- Ni₂Pt [Cmcm]: r2SCAN meta-GGA shear modulus 92.2 GPa, Young's modulus 244 GPa, Poisson ratio 0.32, density 14.1 g/cm³, hydrostatic bulk modulus 229 GPa, universal anisotropy index 0.51
- Y₂ScMgC [P4/mmm]: r2SCAN meta-GGA shear modulus 51.0 GPa, Young's modulus 124 GPa, Poisson ratio 0.22, density 3.73 g/cm³, hydrostatic bulk modulus 74.0 GPa, universal anisotropy index 0.06
- AgAu₂Zn₄ [R-3m]: r2SCAN meta-GGA shear modulus 23.6 GPa, Young's modulus 65.9 GPa, Poisson ratio 0.40, density 10.9 g/cm³, hydrostatic bulk modulus 107 GPa, universal anisotropy index 1.0
- K₃SmAs₂S₈ [C2/c]: r2SCAN+rVV10 shear modulus 10.8 GPa, Young's modulus 27.2 GPa, Poisson ratio 0.27, density 2.96 g/cm³, hydrostatic bulk modulus 18.0 GPa, universal anisotropy index 0.71
- Ag₃CuF₆ [P2₁/c]: r2SCAN meta-GGA shear modulus 11.0 GPa, Young's modulus 31.4 GPa, Poisson ratio 0.43, density 6.21 g/cm³, hydrostatic bulk modulus 75.4 GPa, universal anisotropy index 1.6
- CaHf(BO₃)₂ [R-3]: r2SCAN meta-GGA shear modulus 61.6 GPa, Young's modulus 159 GPa, Poisson ratio 0.29, density 4.97 g/cm³, hydrostatic bulk modulus 118 GPa, universal anisotropy index 1.3
- Mo₄CrSi₃ [I4/mcm]: r2SCAN meta-GGA shear modulus 131 GPa, Young's modulus 331 GPa, Poisson ratio 0.26, density 7.80 g/cm³, hydrostatic bulk modulus 232 GPa, universal anisotropy index 0.05
- AlOCl [Pca21]: r2SCAN+rVV10 shear modulus 19.0 GPa, Young's modulus 45.9 GPa, Poisson ratio 0.21, density 2.37 g/cm³, hydrostatic bulk modulus 21.2 GPa, universal anisotropy index 4.7; vs experiment: AlOCl (Pmmn): density 2.6 g/cm³ (powder, X-ray density, X-ray diffraction)